Computed values

Crystal & Space group & System & Functional & Speed of sound (longitudinal, polycrystalline) [km/s] & Speed of sound (shear waves, polycrystal) [km/s] & Debye temperature from elastic constants [K] & experiment \\
\hline
GaAl3Zn4Ca2 & No. 21 & - & r2SCAN meta-GGA & 5.348 & 3.102 & 384.9 & - \\
CsCl-type cesium iodide & No. 221 & at 1 GPa & PET-OMAD-S (machine-learned potential) & 2.418 & 1.391 & 131.8 & CsI (CsCl structure, Pm-3m) at ambient pressure: longitudinal speed of sound 2.212 km/s (polycrystal, derived from elastic constants and density, VRH average); CsI (CsCl type, Pm-3m) at ambient pressure: transverse speed of sound 1.276 km/s (286 K, Hill average from single-crystal constants, ultrasonic pulse); CsI (Pm-3m) at ambient pressure: Debye temperature 102 K \\